According to HSE, rhombohedral LaN (R3m) has a calculated E_gap of 1.69 eV.
At the r²SCAN level, tetragonal V2TaO4F2 (P4_2/mnm) shows a mass density of 6.25 g cm⁻³, a formation energy with respect to competing phases of 76 meV atom⁻¹ and an E_coh per atom of 6.29 eV atom⁻¹.
According to r2SCAN+rVV10, rhombohedral Sb3Te2 (R-3m) has a volume of 31.2 Å³ per atom.
According to HSE06, on the structure from r2SCAN+U, of the electrons alone, at long wavelengths, tetragonal WNbO5 (P4/n) has a Δn of 0.487 and an optical refractive index of 2.340.
At the r2SCAN+rVV10 level, KBa3Hf2Nb2O12 (P4/mmm) shows a mass density of 7.11 g cm⁻³, a formation energy with respect to competing phases of 12 meV atom⁻¹, an E_coh per atom of 6.81 eV atom⁻¹ and a N(EF) of 0.10 per eV per atom.
At the r²SCAN level, SnGeTe2 (Pmc21) shows a volume of 31.7 Å³ per atom.
At the r²SCAN level, the (211) surface of Be2Ga2O5 (Ima2) shows a surface energy γ of 1.13 J m⁻².
At the r²SCAN level, Be2ScSbO6 (R-3) (temperature: 300) shows a lattice contribution to the thermal conductivity at 300 K, maximized over direction (Boltzmann equation, r2SCAN functional) of 21.85 W/(m·K), an isotopically pure average lattice thermal conductivity at 300 K (r2SCAN, BTE) of 20.53 W/(m·K), a fractional four-phonon contribution to the inverse lifetime of heat-carrying phonons at 300 K from Boltzmann transport theory at the r2SCAN level of 2.5 %, a phonon mean free path at which the normalized cumulative κL reaches 0.5 (BTE with r2SCAN, T = 300 K) of 90.5 nm, a lattice thermal conductivity along the a axis at 300 K from the Boltzmann transport equation with r2SCAN of 21.85 W/(m·K) and a r2SCAN lattice thermal conductivity κL in the b direction at 300 K from the phonon Boltzmann equation of 21.85 W/(m·K).
According to r2SCAN+rVV10, Sr2LaY2Se4I2 (P3m1) has a lowest intraband plasma frequency over all polarization directions of 0.17 eV, a largest plasma energy ħω_p along any direction of 3.55 eV, a plasma frequency along the a axis of 3.55 eV, a plasma energy along the b direction of 3.55 eV, a ħω_p,c of 0.17 eV and a vF (rms) of 5.27 10⁵ m/s.
At the r²SCAN level, monoclinic Ti5C4H (C2/m) shows a mass density of 4.73 g cm⁻³, a formation energy with respect to competing phases of 10 meV atom⁻¹, an E_coh per atom of 6.57 eV atom⁻¹ and a N(EF) of 0.32 per eV per atom.
According to r²SCAN, tetragonal SnAu2BaTe4 (P-42_1c) has a net magnetic moment μ of 0.00 Bohr magnetons per atom.
At the HSE level, monoclinic Ga2Pt2O7 (C2/m) (temperature: 300) shows a κL,c (300 K, BTE, HSE06) of 8.29 W/(m·K).